Computed values

[r2SCAN+rVV10] TlTmTe2(01-12) in R-3m, rhombohedral, terminated by Te over TlTm, from the bulk band edges (remark: 4f levels left out): ionization potential = 4.81 eV
[r2SCAN+rVV10] Ba3Sn2O7 in Cmmm, (010) surface, ending in O over Ba, from the bulk band edges: ionization potential = 3.82 eV
[r²SCAN] Ca4P2O in I4/mmm, (101) surface, ending in CaO over Ca, from the bulk band edges: ionization potential = 2.62 eV
[r²SCAN] 33R-SiC(01-12) in R3m, rhombohedral, terminated by C over Si, C, Si (out of SiC) and C, from the bulk band edges: ionization potential = 6.23 eV [observed: SiC (cubic, F-43m): ionisation energy = 7 eV (photoemission threshold)]